First-principles data

[DD-PBE0] N_O in a-InGaZnO4 (cooling rate 270 K/ps), at an O site originally bonded to Ga at 1.87 Å, Ga at 1.92 Å, In at 2.18 Å, Zn at 2.22 Å, Fermi level at the conduction band minimum, against ½N2 and ½O2 (remark: a learned potential made the glass; not checked against measurements, and a related check on crystals missed; one site in one model; may include the glass's own relaxation): formation energy at charge +1 = 5.49 eV
[HSE06] indium interstitial near the heterointerface of an amorphous HfO2 film on amorphous In3GaZn2O8, 5.3 Å into the amorphous HfO2 from interface 1, bonded to 6 O at charge +3, bonded to 1 Hf + 4 O at charge +1, Fermi level at the VBM of amorphous In3GaZn2O8, against tetragonal In (remark: one site in one model; includes a wider rearrangement of the stack; the defect moves or rebonds away from this site; not converged with the cell's size; a hybrid's energy for a metal is a doubtful reference; not checked against measurements): formation energy of the defect with charge q = +2 = -1.10 eV, formation energy of the defect with charge q = +1 = 1.01 eV
[HISS] interstitial O near the interface of amorphous Al2O3 on amorphous SiO2, 4.7 Å into the amorphous Al2O3 from interface 1, bonded to 2 Al + 1 O at charge +1, bonded to 3 Al at charge -2, Fermi level at the VBM of amorphous Al2O3, against O2 molecules (remark: one site in one model; includes a wider rearrangement of the stack; not checked against measurements): formation energy of the defect with charge q = 0 = 0.46 eV
[HISS] interstitial H near the interface of nitrided SiO2 on Si(110), 9.4 Å into the Si from interface 1, bonded to 2 Si at charge +1, bonded to 1 Si at charge -1, Fermi level at the VBM of Si, against H2 molecules (remark: one site in one model; its depth differs with its charge; not checked against measurements): formation energy of the defect with charge q = -1 = 2.80 eV
[optB88-vdW//rev-vdW-DF2] PF2 adsorbate on the Al/Ru-terminated RuAl(110) facet (remark: the same calculation in rev-vdW-DF2 missed its lab check): formation energy taking HF(g), PH3(g) and H2(g) as reference states = -3.08 eV
[RPBE//rev-vdW-DF2] SiH3* on I-precovered Mo(321), 6.3 I nm⁻², 1.11 nm² cell (remark: the same calculation in rev-vdW-DF2 missed its lab check on clean surfaces): formation energy with SiH4(g) and H2(g) as reference states = -0.71 eV, E_ads − E_ads(clean surface), positive if weaker = 1.18 eV
[HSE06] an O vacancy near the interface of amorphous HfO2 on amorphous In2O3, 3.7 Å into the amorphous In2O3 from interface 1, at a site bonded to 3 In, Fermi level at the VBM of amorphous In2O3, against O2 molecules (remark: one site in one model; a lower structure may be missing; not checked against measurements): formation energy of the defect with charge q = +2 = -1.17 eV
[HISS] oxygen interstitial near the heterointerface of an amorphous HfO2 film on amorphous InGaZnO4, 0.8 Å into the amorphous HfO2 from interface 2, bonded to 1 Hf + 1 In + 1 O at charge 0, bonded to 3 Hf + 1 In at charge -2, Fermi level at the VBM of amorphous InGaZnO4, against O2 molecules (remark: one site in one model; not converged with the cell's size; not checked against measurements): formation energy of the defect with charge q = -2 = 6.11 eV
[HSE06] F-for-O substitution in amorphous In-Zn oxide with 1 In to every 2 Zn, at an O site originally bonded to Zn at 1.95 Å, In at 2.15 Å, In at 2.23 Å, Zn at 2.46 Å, In at 2.48 Å, Fermi level at the conduction band minimum, against ½F2 and ½O2 (remark: a learned potential made the glass; not checked against measurements; one site in one model): formation energy at charge +1 = -1.87 eV
[r2SCAN+rVV10] H interstitial near the amorphous Al2O3/monolayer WSe2 interface, 0.4 Å into the monolayer WSe2 from interface 2, bonded to 1 O at charge +1, bonded to 2 Al at charge -1, Fermi level at the VBM of monolayer WSe2, against H2 molecules (remark: one site in one model; not checked against measurements): formation energy of the defect with charge q = 0 = 1.89 eV
[RPBE on r2SCAN geometries] orthorhombic titanium silicide (TiSi) (space group Pnma), neutral vacancy on the silicon sublattice (V(Si)) (remark: not checked against measurements): formation energy referenced to bulk Si = 2.55 eV
[rev-vdW-DF2] AlCl2 adsorbed on Al-terminated Ni2Al3(10-11) (remark: this method missed its lab check): formation energy relative to Al(s), HCl(g) and H2(g) = -3.40 eV
[HSE06+D3(BJ)] interstitial H near the interface of amorphous HfO2 on monolayer WS2, 6.0 Å into the amorphous HfO2 from interface 1, bonded to 1 O at charge +1, bonded to 2 Hf at charge -1, Fermi level at the VBM of monolayer WS2, against H2 molecules (remark: one site in one model; not converged with the cell's size; its depth differs with its charge; not checked against measurements): formation energy of the defect with charge q = +1 = -2.28 eV
[HSE06] an In vacancy near the interface of Al2O3 on In0.5Ga0.5As(110), 2.6 Å into the In0.5Ga0.5As from interface 2, the lower (110) face of In0.5Ga0.5As against Al2O3, at a site bonded to 4 As, Fermi level at the VBM of In0.5Ga0.5As, against tetragonal In (remark: one site in one model; the defect moves or rebonds away from this site; a hybrid's energy for a metal is a doubtful reference; not checked against measurements): formation energy of the defect with charge q = +2 = 1.93 eV, formation energy of the defect with charge q = +1 = 1.55 eV
[RPBE//rev-vdW-DF2] SiH2I on Cl-precovered (5.7 nm⁻²) Ni-terminated δ-Ni2Si(100), b<a<c, 1.05 nm² cell (remark: the same calculation in rev-vdW-DF2 missed its lab check on clean surfaces): formation energy taking SiH4(g), HI(g) and H2(g) as reference states = -1.30 eV
[rev-vdW-DF2] SiH3SiHSiH3 adsorbed on Si-terminated MnP-type RhSi(011) (axes b < a < c) precovered with 4.4 PF3 per nm², 1.58 nm² cell (remark: this method missed its lab check on clean surfaces; an adsorbed state may be short-lived): formation energy with SiH4(g) and H2(g) as reference states = 0.20 eV
[HSE06 (relaxed in HSE06)] H_i defect in amorphous In-Mg oxide, cation ratio In:Mg = 5:1, mean over sites, Fermi level at the conduction band minimum, against ½H2 (remark: a learned potential made the glass; not checked against measurements): formation energy at charge +1 = -1.04 eV, formation energy E_form at net charge -1, using only hydride-type structures at net charge -1 = 1.50 eV
[RPBE//rev-vdW-DF2] Al(C2H5)2 surface species on a NiAl(100) slab with aluminum termination (remark: the same calculation in rev-vdW-DF2 missed its lab check): formation energy relative to Al(s), CH4(g) and H2(g) = 2.52 eV
[optB88-vdW//rev-vdW-DF2] SiHI2 adsorbed on Si-terminated IrSi(011) (axes b < a < c) precovered with 7.6 Si per nm², 1.57 nm² cell (remark: the same calculation in rev-vdW-DF2 missed its lab check on clean surfaces): formation energy taking HI(g), SiH4(g) and H2(g) as reference states = -3.72 eV
[HISS] oxygen vacancy (V_O) close to the interface between amorphous La2O3 and amorphous SiO2, 2.4 Å into the amorphous La2O3 from interface 1, at a site bonded to 3 La, Fermi level at the VBM of amorphous La2O3, against O2 molecules (remark: one site in one model; not checked against measurements): formation energy of the defect with charge q = +1 = 1.47 eV, formation energy of the defect with charge q = 0 = 5.85 eV, formation energy of the defect with charge q = -1 = 10.70 eV
[RPBE//rev-vdW-DF2] SiH adsorbed on Si-terminated Mo3Si(110) precovered with 8.9 C per nm², 1.35 nm² cell (remark: the same calculation in rev-vdW-DF2 missed its lab check on clean surfaces; the surface itself rearranges; the layer rearranges into a higher form than its reference, and a lower one may exist; may include a further rebuilding of the surface): formation energy with SiH4(g) and H2(g) as reference states = 0.35 eV
[rev-vdW-DF2] Rh(CH2CHCHCH2)Cp adsorbed on Rh(111) precovered with 10.2 O per nm², 1.57 nm² cell (remark: this method missed its lab check on clean surfaces): formation energy (against Rh(CH2CHCHCH2)Cp(g)) = -1.59 eV, E_ads − E_ads(clean surface), positive if weaker = 1.24 eV
[HISS] copper interstitial near the heterointerface of an amorphous Al2O3 film on amorphous InGaZnO4, 1.2 Å into the amorphous InGaZnO4 from interface 1, bonded to 4 O at charge +3, bonded to 3 O at charge +1, Fermi level at the VBM of amorphous InGaZnO4, against fcc Cu (remark: one site in one model; a hybrid's energy for a metal is a doubtful reference; not checked against measurements): formation energy of the defect with charge q = +2 = -4.95 eV, formation energy of the defect with charge q = +1 = -2.51 eV
[optB88-vdW//rev-vdW-DF2] SiH2I adsorbed on the Ni/Si-terminated (111) surface of NiSi precovered with 0.6 iPr-dad per nm², 1.54 nm² cell, iPr-dad: 1,4-diisopropyl-1,4-diazabutadiene (remark: the same calculation in rev-vdW-DF2 missed its lab check on clean surfaces): formation energy taking SiH4(g), HI(g) and H2(g) as reference states = -1.98 eV